TaNbO5 (Pm), +2% uniaxial strain along [001] by DFT-PBEsol => calculated smallest direct gap 2.797 eV
HfTiSi2 (Cmmm) by DFT (LDA) (remark: doubtful) => mean Fermi velocity 3.724 10⁵ m/s
TlCu3HfSe4 (P-43m) by DFT-PBE (remark: doubtful: it includes the strain energy of another functional's geometry) => energy of formation -0.44 eV/atom
Li3Ni3TeO8 (R-3m), -1.6% biaxial strain in the (0001) plane by DFT-PBEsol => volume 9.6 Å³/atom
Mn3S2Se (I-4m2), -1.2% biaxial strain in the (001) plane by DFT (LDA) (remark: not the ground state; doubtful) => density of states within about 0.2 eV of the Fermi level 0.199 states/eV per atom, spin polarisation near the Fermi level -26.07 %
rutile SnO2 (P42/mnm) by PET-MAD-S 1.6 (machine-learned potential) (remark: without LO-TO splitting) => top optical phonon 760 cm-1; vs lab value: highest zone-centre phonon = 782 cm⁻¹ (rutile, single crystal, B2g)
Fe2RuNi (R-3m) by SevenNet-0 (machine-learned potential) => shear modulus (Hill average) 42.38 GPa, Young's modulus (Hill average) 117.7 GPa, elastic constant C11 273.1 GPa, elastic constant C12 144.9 GPa, elastic constant C13 80.87 GPa, elastic constant C33 445.5 GPa
Sr2RuNbO6 (P4/mmm) by MACE-MPA-0 (machine-learned potential) => volume 13.2 Å³/atom
W2MoO9 (Cmmm) by PET-OMat-S (machine-learned potential) => volume 14.2 Å³/atom
samarium monotelluride (Fm-3m) by DFT (LDA) => density of states within about 0.2 eV of the Fermi level 5.014 states/eV per atom, mean Fermi velocity 0.451 10⁵ m/s, spin polarisation near the Fermi level 96.59 %, largest spin moment on one atom 5.541 μB
open-framework Si (Si24) (Cmcm) by PET-OMAD-S (machine-learned potential) (remark: without LO-TO splitting) => top optical phonon 520 cm-1; vs lab value: Si (Fd-3m): highest zone-centre phonon = 520 cm⁻¹ (Raman scattering)
Ga3PAs2 (P3m1) by hybrid DFT (HSE06) => calculated band gap 1.19 eV